crystal & symmetry & case & theory & remark & result & experimental value \\
\hline
holes self-trapped as a peroxide in the +2 charge state in amorphous gallium zinc oxide (Ga:Zn atomic ratio 5:1) & - & no more than a few Å from an O site at the VB top that originally had one Ga–O bond of 1.81 Å and Zn–O bonds of 1.88 and 1.96 Å, Fermi level at E$_{c}$, defect-free film taken as zero & DD-PBE0 & a learned potential made the glass; not checked against measurements, and a related check on crystals missed; one site in one model & defect formation energy E^f[X^q] for q = +2 6.65 eV & - \\
third transition state in the aqueous cleavage of the Si-O bond of Si(OH)3-OSiF3 (a cluster model of SiO2) by water (helped by H3PO4) & - & 3 further explicit waters, etchant at 1 mol/L, associative path; at this point: Si-O breaks and H transfer & B3LYP-D4/C-PCM & - & Si–O distance to the leaving group 2.247 Å; abs(ν$_{imag}$) 165 cm-1 & - \\
gaseous TaCl4(acac) & - & name: (acetylacetonato)tetrachlorotantalum & ωB97M-V//ωB97X-D3(BJ) & - & energy change of the cation on relaxation from the neutral geometry -0.62 eV; E(anion//anion) − E(anion//neutral) -0.18 eV & - \\
F-decorated bcc Mo Σ3(110) twist GB & - & most favorable interstitial site, 1 solute per 0.84 nm² of boundary & r²SCAN & this method missed its lab check & solute segregation energy, referenced to a substitutional site in bulk Mo (negative values favour segregation) -0.83 eV & - \\
amorphous SiO$_{2}$ surface with an OH density of 4.1 nm⁻² & - & tricarbonyl(2,3-dimethylbutadiene)ruthenium adsorbed on a full inhibitor layer of bis(dimethylamino)dimethylsilane (bound by SiMe2(NMe2)2 + H* → SiC4H12N* + C2H7N; 2.1 per nm²), less one molecule per cell,, 1.45 nm² supercell & HSE06-D3(BJ)//r²SCAN+rVV10 & not checked against measurements; one patch of a glass that a learned potential made; the reference layer relaxed to a lower form; the slab has a lower form & molecular ΔE$_{ads}$ (negative for binding) -0.71 eV & - \\
aqueous Si(NH$_{2}$)$_{3}$-NHSi(CH$_{3}$)$_{3}$ + HF reaction (Si–N cleavage, SiCN cluster model) & - & microsolvated by 3 extra waters, 1 mol/L etchant, associative route & ωB97M-V/C-PCM//B3LYP-D4 & this method missed its lab check; the change with temperature is unreliable; probably overstates the barrier, as another protonated group would leave first; ωB97M-V's Si-N barriers are far below those from measured etch rates & log10(k$_{Eyring}$/s⁻¹) per bond at 80 °C with 1 mol/L etchant 5.0 & - \\
aqueous conversion of [Ti(C6H4NO2)(OH)3(H2O)] (distorted octahedral, singlet, ligand bound by 1 carboxyl O and 1 ring N) to [Ti(C6H4NO2)(OH)3] (trigonal bipyramidal, singlet, ligand bound by 1 carboxyl O and 1 ring N) & - & balanced by liquid water; ligand, in any protonation state: picolinate & r²SCAN-D4/SMD//B3LYP-D4 with no outer waters & not checked against measurements & ΔG° at 25 °C 5.7 kJ mol⁻¹ & - \\
clean Rh(111) & - & ordered monolayer of the phosphonic acid C12H27O3P (R-PO(OH)2 → RPO3H* + ½ H2, R = dodecyl) & BEEF-vdW on rev-vdW-DF2 geometries & not checked against measurements; a small difference, which magnifies errors & ΔE$_{rxn}$ per additional molecule for a coverage change from 3.22 to 4.02 nm⁻² (exothermic if negative) -1.1 eV; ΔE$_{rxn}$ per additional molecule for a coverage change from 4.02 to 4.60 nm⁻² (exothermic if negative) -1.7 eV & - \\
TiO$_{2}$ in its anatase form & - & (112) film coherently strained by +0.5% in plane, C2/c, crystal frame of undistorted anatase with a ≤ b & GGA-PBEsol & the same calculation in r2SCAN+rVV10 missed its lab check; r2SCAN+rVV10 missed a lab check of how strain shifts anatase's soft mode & soft phonon frequency for polarization along a 222 cm-1; soft-mode frequency ω$_{s}$ in the b direction 222 cm-1; soft TO mode frequency for E ∥ c 323 cm-1; Δε$_{soft}$/ε$_{ion}$ along a 0.43; relative contribution of the soft mode to the lattice dielectric constant along b 0.43; proportion of the ionic dielectric response along c arising from the soft phonon 1 & - \\
VSi$_{2}$(10$\bar{1}$2) & P6$_{2}$22 & outer planes as cut: Si2/Si/VSi/V at depths of 0.0/0.4/0.8/1.2 Å & r²SCAN+rVV10//rev-vdW-DF2 & not checked against measurements & vacuum work function 4.87 eV & VSi2 (P6222): work function 3.2 eV (298 K) \\
an isolated pair of neutral Nb and La atoms & - & lowest electronic state found, relative to the separate atoms & scalar-relativistic Hartree-Fock & not checked against measurements & pair interaction energy at an interatomic distance of 0.35 Å 8724.3 eV; pair interaction energy at an interatomic distance of 0.4 Å 6005.1 eV; pair interaction energy at an interatomic distance of 0.45 Å 4322.9 eV; pair interaction energy at an interatomic distance of 0.5 Å 3205.5 eV; pair interaction energy at an interatomic distance of 0.6 Å 1832.1 eV; pair interaction energy at an interatomic distance of 0.7 Å 1062.5 eV & - \\
gaseous CHClBrI & - & name: bromochloroiodomethane & ωB97M-V//ωB97X-D3(BJ) & not checked against measurements & AIE (cation rearranges) 9.55 eV; EA (vertical) 0.22 eV; adiabatic electron affinity (anion is a weakly bound complex of fragments) 1.50 eV & - \\
HF on free-standing graphene & - & intact molecule, surface coverage 0.77 nm^-2 & r²SCAN+rVV10 & - & net QTAIM charge of the adsorbate -0.03 e; ΔΦ$_{ads}$ 0.55 eV & - \\
2H-WS2 & P63/mmc & interstitial O, in the growth that favours it most, with chemical potentials relative to the elements of -2.2 eV for O & r²SCAN+rVV10 with HSE06 band edges & a lower state may be missing; not checked against measurements & energy of formation for net charge 0 with the electron chemical potential at the VBM 2.15 eV; defect formation energy with E$_{F}$ halfway between the VBM and CBM 2.15 eV & - \\
an isolated pair of neutral Pd and Au atoms & - & lowest electronic state found, head-on collision, by centre-of-mass energy & scalar-relativistic r²SCAN & not checked against measurements & closest-approach distance at 1000 eV 0.745 Å; closest-approach distance at 3000 eV 0.548 Å & - \\
a free-standing (001) film of 6 cation layers cut from tetragonal (P42/nmc) HfO2 & - & indexed on a 3.6 × 3.6 × 5.2 Å cell, with 2 × (O added as a peroxide) on each face per 25 Å² cell & r²SCAN+rVV10 & not checked against measurements; it may have no barrier to the lower form; only metastable & σ$_{surf}$ along the 5.04 Å cell vector (tension-positive convention) 1.09 N/m; surface stress perpendicular to the 5.04 Å cell edge (tensile positive) 0.78 N/m; unsigned shear surface stress along the cell's 5.04 Å side 4.86 N/m & - \\